r2SCAN+rVV10 with HSE06 band edges gives the point defect Al(Sb) in wurtzite aluminum antimonide (in the growth that favours it most) (remark: further charges may be stable) a formation energy for E_F in the middle of the band gap of 2.00 eV. r2SCAN with HSE06 band edges predicts that Tb at the Ag position in orthorhombic AgBaP3O9 [No. 19] (under the most favorable growth conditions for the defect) (remark: further charges may be stable) has a formation energy for E_F in the middle of the band gap of 3.98 eV. r2SCAN+rVV10 with HSE06 band edges gives the point defect Se(i) in calcium selenogallate (CaGa2Se4) [I422] (in the growth that favours it most) a formation energy for E_F in the middle of the band gap of 1.09 eV. r2SCAN with HSE06 band edges gives the point defect Cl(O) in alpha-PbO2-type germanium dioxide [Pbcn] (in the growth that favours it most) a formation energy for E_F in the middle of the band gap of 2.84 eV. r2SCAN with HSE06 band edges predicts that Ni on Sn's site in ilmenite-type ZnSnO3 [R-3] (in the growth that favours it most) (remark: further charges may be stable) has a formation energy for E_F in the middle of the band gap of 1.11 eV. r2SCAN with HSE06 band edges gives the point defect V(La) in La4Bi2O9 [P1] (site 1a at 0.05 0.68 0.36, in the growth that favours it most) (remark: further charges may be stable) a formation energy for E_F in the middle of the band gap of 0.39 eV. r2SCAN with HSE06 band edges gives Si on Al's site in La3AlO6 [Cmc21] (in the growth that favours it most) (remark: further charges may be stable) a formation energy for E_F in the middle of the band gap of -1.19 eV. r2SCAN with HSE06 band edges predicts that the point defect C(O) in KNa2O(OH) [I4mm] (site 2a at 0 0 0.36, in the growth that favours it most) has a formation energy for E_F in the middle of the band gap of 3.41 eV.